r²SCAN + T-matrix and Boltzmann transport predicts that a vacancy on Si's site in 3C-SiC [F-43m] (charge +2, no free-carrier scattering, 1e20 defects/cm³, 300 K, relaxation-time approximation) (remark: this method missed its lab check on dopants that give free carriers; the defect's scattering is probably a little low; may not be converged in the phonon mesh; the change in the bonds probably reaches beyond the atoms calculated; rough, as its electronic state depends on the k-points; a lower structure may have been missed; this charge state may not be the stable one) has a frequency at which the cumulative κL reaches 50% of its total of 1.9 THz and a MFP below which phonons contribute 50% of the lattice thermal conductivity of 2500 nm.

r²SCAN + T-matrix and Boltzmann transport predicts that a substitutional Hf impurity at the Ga site in zinc-blende gallium monophosphide (defect charge +1, conc. 1E20 cm-3, temp. 300 K, relaxation-time approx., w/o free-carrier scattering) (remark: this method missed its lab check on dopants that give free carriers; the defect's scattering is probably a little low) has a frequency at which the cumulative κL reaches 50% of its total of 1.3 THz and a MFP below which phonons contribute 50% of the lattice thermal conductivity of 400 nm.

HSE06 (partly with r²SCAN force constants) + T-matrix and Boltzmann transport gives nitrogen vacancies in wurtzite indium mononitride (defect charge +3, conc. 1E20 cm-3, temp. 300 K, relaxation-time approx., w/o free-carrier scattering) (remark: the same calculation in r2SCAN missed its lab check on dopants that give free carriers; the defect's scattering is probably a little low; a lower structure may have been missed; this charge state may not be the stable one) a frequency at which the cumulative κL reaches 50% of its total of 1.4 THz and a MFP below which phonons contribute 50% of the lattice thermal conductivity of 310 nm.

HSE06 (partly with r²SCAN force constants) + T-matrix and Boltzmann transport gives a substitutional P impurity at the B site in cubic boron monoarsenide (charge state 0, defect concentration 1×10²⁰ cm⁻³, T = 300 K, within the RTA) (remark: the same calculation in r2SCAN missed its lab check; rough, as its electronic state depends on the k-points; the force constants are rough) a frequency at which the cumulative κL reaches 50% of its total of 4.6 THz and a MFP below which phonons contribute 50% of the lattice thermal conductivity of 120 nm.

HSE06 (partly with r²SCAN force constants) + T-matrix and Boltzmann transport gives N at an interstitial site in diamond cubic elemental silicon [Fd-3m] (neutral charge state, 1 unpaired electron, defect concentration 1 × 10²⁰ cm⁻³, T = 300 K, RTA) (remark: the same calculation in r2SCAN missed its lab check; leaves out scattering by the defect's spin or reorientation; from a small supercell, whose images affect the defect strongly) a frequency at which the cumulative κL reaches 50% of its total of 1.7 THz and a MFP below which phonons contribute 50% of the lattice thermal conductivity of 1900 nm.

PBEsol (partly with r²SCAN force constants) + T-matrix and Boltzmann transport predicts that C on N's site in wurtzite AlN [P63mc] (neutral, 1 unpaired electron, 1e20 defects/cm³, 300 K, relaxation-time approximation) (remark: the same calculation in r2SCAN missed its lab check; leaves out scattering by the defect's spin or reorientation; from a small supercell, whose images affect the defect strongly; rough, as a distortion around the defect is nearly unstable; the force constants are rough; sensitive to a small gap between the defect's levels) has a frequency at which the cumulative κL reaches 50% of its total of 7.7 THz and a MFP below which phonons contribute 50% of the lattice thermal conductivity of 45 nm.

r²SCAN + T-matrix and Boltzmann transport gives a substitutional Cu impurity at the Mg site in MgO (magnesium monoxide) [Fm-3m] (defect charge -1, conc. 1E20 cm-3, temp. 300 K, relaxation-time approx., w/o free-carrier scattering) (remark: this method missed its lab check on dopants that give free carriers; the defect's scattering is probably a little low) a frequency at which the cumulative κL reaches 50% of its total of 6.5 THz and a MFP below which phonons contribute 50% of the lattice thermal conductivity of 30 nm.

HSE06 (partly with r²SCAN force constants) + T-matrix and Boltzmann transport predicts that a substitutional Pb impurity at the In site in zinc-blende indium monophosphide [F-43m] (defect charge +1, conc. 1E20 cm-3, temp. 300 K, relaxation-time approx., w/o free-carrier scattering) (remark: the same calculation in r2SCAN missed its lab check on dopants that give free carriers; the defect's scattering is probably a little low) has a frequency at which the cumulative κL reaches 50% of its total of 1.2 THz and a MFP below which phonons contribute 50% of the lattice thermal conductivity of 350 nm.

PBEsol (partly with r²SCAN force constants) + T-matrix and Boltzmann transport gives a substitutional Ge impurity at the Ga site in beta-gallium sesquioxide [C2/m] (1 × 10²⁰ cm⁻³ defects of charge +1 on tetrahedral gallium sites, RTA solution at 300 K, scattering by free electrons and holes ignored) (remark: the same calculation in r2SCAN missed its lab check on dopants that give free carriers; the defect's scattering is probably a little low) a frequency at which the cumulative κL reaches 50% of its total of 2.2 THz and a MFP below which phonons contribute 50% of the lattice thermal conductivity of 74 nm.

r²SCAN + T-matrix and Boltzmann transport gives boron vacancies in cubic boron monophosphide (defect charge -3, conc. 1E20 cm-3, temp. 300 K, relaxation-time approx., w/o free-carrier scattering) (remark: this method missed its lab check on dopants that give free carriers; a lower structure may have been missed; this charge state may not be the stable one) a frequency at which the cumulative κL reaches 50% of its total of 3.2 THz and a MFP below which phonons contribute 50% of the lattice thermal conductivity of 720 nm.

PBEsol (partly with r²SCAN force constants) + T-matrix and Boltzmann transport predicts that substitutional N in cubic diamond (carbon) (defect charge -1, conc. 1E20 cm-3, temp. 300 K, relaxation-time approx., w/o free-carrier scattering) (remark: the same calculation in r2SCAN missed its lab check on dopants that give free carriers; from a small supercell, whose images affect the defect strongly) has a frequency at which the cumulative κL reaches 50% of its total of 7.2 THz and a MFP below which phonons contribute 50% of the lattice thermal conductivity of 1100 nm.

HSE06 (partly with r²SCAN force constants) + T-matrix and Boltzmann transport gives a substitutional S impurity at the As site in zinc-blende aluminium arsenide [F-43m] (defect charge +1, conc. 1E20 cm-3, temp. 300 K, relaxation-time approx., w/o free-carrier scattering) (remark: the same calculation in r2SCAN missed its lab check on dopants that give free carriers; the defect's scattering is probably a little low) a frequency at which the cumulative κL reaches 50% of its total of 2.0 THz and a MFP below which phonons contribute 50% of the lattice thermal conductivity of 390 nm.